Computed values

Ge3Si (space group No. 115) by SevenNet-0 (machine-learned potential) -> average volume per atom 23 Å3/atom
WTaS4 (space group No. 187), (0001)-plane biaxial strain: +1% by PBE+D3(BJ) -> average volume per atom 18 Å3/atom
Pt3Al (space group Pm-3m) by r²SCAN -> average volume per atom 15 Å3/atom
AlIn2As3 (space group No. 6), uniaxial strain ∥ [100]: +1.2% by MACE-MPA-0 (machine-learned potential) -> average volume per atom 28 Å3/atom
WS3 (space group No. 129) by LDA -> average volume per atom 27 Å3/atom
CsNSe (space group No. 38) by PBEsol -> average volume per atom 26 Å3/atom
GeIn2S2Te2 (space group No. 160) by rev-vdW-DF2 -> average volume per atom 26 Å3/atom
NiPtSi (space group No. 216), (110)-plane biaxial strain: -1.5% by SevenNet-0 (machine-learned potential) -> average volume per atom 14 Å3/atom